NH2/NH-terminated β-Si3N4(0001) (6.0 NH2 nm⁻², 6.0 NH nm⁻²), gain peak (mostly the scissor of NH2 bonded to Hf) in the infrared difference spectrum (after less before, reacting groups only, field normal to the surface, 20 cm-1 line width) of the step N-HfCl2(NH2)* + NH3 → N-HfCl(NH2)2* + HCl (earlier: HfCl4 binds at N-H and loses Cl as HCl, then NH3 replaces the grafted group's Cl with NH2, releasing HCl), 1.5 nm² cell; r2SCAN+rVV10 (remark: such values missed their lab check in r2SCAN+rVV10; the product may have lower forms); harmonic wavenumber: 1546 cm-1
formation of HCO* and H* from HCHO* on the Ru(0001) slab with Cp preadsorbed at a surface density of 1.9 nm⁻², 1.59 nm² cell; rev-vdW-DF2 (remark: this method missed its lab check on clean surfaces' barriers; a reactant or product has no intact minimum; the clean surface's cell may differ in width); energy of the transition state less that on the clean surface, both relative to the gas: 0.00 eV
gas-phase abstraction reaction between Ir(Me-amd)(CO)2 and CH3 producing Ir(CH3NC(CH3)NCH2)(CO)2 plus CH4, Me-amd: N,N'-dimethylacetamidinate; PW6B95-D3(BJ)//ωB97X-D3(BJ) (remark: the same calculation in ωB97M-V missed its lab check on activation energies); activation enthalpy at 298 K (from separated reactants, doublet path): 19.7 kJ/mol
lattice diffusion of Zr in Mo; r²SCAN (remark: this method missed its lab check); migration barrier of the pair of substitutional Zr and a vacancy on Mo sites: 1.47 eV
SiO2(0001) (α-quartz, 9.7 geminal silanols/nm²), N atom (in C6H20AlN3; bonded to H, 2 C and Al; donating an H bond to O; N-C 1.48 Å, N-Al 1.99 Å) of reacted Al(NMe2)3 (turned into C6H20AlN3 (with H2 from the slab, on O)), coverage 0.70 per nm²; r2SCAN ΔSCF on r2SCAN+rVV10 geometries (remark: not checked against measurements; other products may be lower); core-level N 1s binding-energy shift (relative to N bonded to 2 C and Al in gaseous Al(NMe2)3): 3.06 eV; initial-state part of the N 1s shift (relative to N bonded to 2 C and Al in gaseous Al(NMe2)3): 3.46 eV; final-state (screening) part of the N 1s shift (relative to N bonded to 2 C and Al in gaseous Al(NMe2)3): -0.40 eV
indium zinc oxide (amorphous, 1 In per 2 Zn), O atom (bonded to 2 In and 2 Zn; 3.48 Å from the defect) at two interstitial H from a split H2 (charge 0; as one H on metal and a hydroxyl; the metals nearest to either H are Zn at 1.6 Å, Zn at 2.4 Å, Zn at 2.4 Å, Zn at 2.5 Å and In at 2.6 Å); LAK on r2SCAN geometries (remark: such values missed their lab check; a learned potential made the glass); quadrupole coupling C_Q of ¹⁷O: 2.64 MHz
O-doped AlSb (F-43m, 2.7×10²⁰ cm⁻³, 1.56% of Sb sites substituted), periodic array of neutral dopants, at the undoped r2SCAN+rVV10 lattice, site symmetry 3m, no spin-orbit coupling; TASK on r2SCAN geometries (remark: not checked against measurements; other states lie between the host-like edges); calculated gap between the doped cell's filled and empty bands (at the sampled k-points): 0.858 eV
a-In–Ga–Zn–O with cation ratio In:Ga:Zn = 2:1:1, O atom (bonded to 1 In and 2 Ga; 2.60 Å from the defect) at an O vacancy with one H 3.7 Å away (charge -1; as H on metal; the missing O was bonded to 1 In, 1 Ga and 1 Zn; the metals nearest to the vacant site are In at 2.2 Å, In at 2.6 Å, Ga at 3.3 Å, Zn at 3.6 Å and Ga at 3.8 Å); LAK on r2SCAN geometries (remark: such values missed their lab check; a learned potential made the glass; it may ionize in a larger cell; metals trap two of the electrons, and in HSE06 such forms are almost never as stable as charge +1; includes a lasting rearrangement of the glass); quadrupole coupling C_Q of ¹⁷O: 4.31 MHz
V_O–H complex near the a-Al2O3/β-Ga2O3(-201) interface, 5.0 Å into the amorphous Al2O3 from interface 1; HSE (remark: one site in one model; the passivant doesn't stay bonded at the defect; this method missed its lab check); transition level above valence band of β-Ga2O3 (+3/+1): 3.17 eV
Ta(110) (clean surface), C atom (bonded to 3 H and C) of intact adsorbed EtSH, coverage 0.81 per nm²; r2SCAN ΔSCF on r2SCAN+rVV10 geometries (remark: its lab check passed, but had no case like this; at best metastable, as a reacted form is lower; a charge-transfer final state, so the main line may lie higher); core-level C 1s binding energy (from the Fermi level, calibrated to one measured line): 285.17 eV
reaction Co(acac)3* → Co(acac)2* + acac* on Si-terminated CoSi2(111) precovered with 5.4 Cl per nm², 1.49 nm² cell, acac: acetylacetonate; harmonic transition-state theory on RPBE//rev-vdW-DF2 (remark: the barrier may be far too high, as the path may not begin at the reactant's lowest pose; a lower path may have been missed; DFT didn't follow the whole path; may be too fast, as any rise to the separated fragments isn't counted; the reactant is unbound in this method, so this means little); log10 of the forward rate constant in s⁻¹ (200 °C): 10.8; log10 of the forward rate constant in s⁻¹ (300 °C): 11.4; log10 of the forward rate constant in s⁻¹ (400 °C): 11.8
the third transition state in the aqueous cleavage of the Si-O bond of Si(OSiH3)F2-OSiH3 (a cluster model of SiO2) by HF2⁻, no further explicit waters, etchant at 1 mol/L, associative path; at this point: Si-O breaks; ωB97M-V/SMD//B3LYP-D4; Si-O Wiberg bond order (bond to the leaving group): 0.05; intrinsic atomic orbital charge on the central Si: 2.02 e; intrinsic atomic orbital charge on the leaving O: -0.89 e
amorphous In-Ga-Zn oxide (In:Ga:Zn = 5:1:6), O atom (bonded to 2 In and 1 Zn at 1.94 to 2.18 Å), defect-free, quenched sample 5; LAK on r2SCAN geometries (remark: such values missed their lab check; a learned potential made the glass); quadrupole coupling C_Q of ¹⁷O: 2.79 MHz
Hf0.25Zr0.75O2:Si (Pca2₁, Si on 3.12% of cation sites), stress-free, one quasi-random Zr24Hf7SiO64 cell; GGA-PBEsol; mean static permittivity (at fixed strain): 26.6; static permittivity along the long axis a (at fixed strain): 22.2; static permittivity along b (at fixed strain): 29.6; static permittivity along the polar axis c (at fixed strain): 27.9
reaction TaCpN* + H* → TaN* + CpH* on N-terminated ε-TaN(10-11); r2SCAN+rVV10//rev-vdW-DF2 (remark: this method puts whole depositions too far uphill); reaction energy (each species adsorbed separately): 1.31 eV
(111)-oriented lead(II) selenide surface (space group Fm-3m), 17.8 Å slab, relaxed in the 1×1 cell, cut between atomic planes 1.78 Å apart, with Se outermost on one side and Pb on the other; r²SCAN (remark: may depend on the slab's thickness); work function (on the side cut with Se outermost): 6.21 eV; work function (on the side cut with Pb outermost): 3.00 eV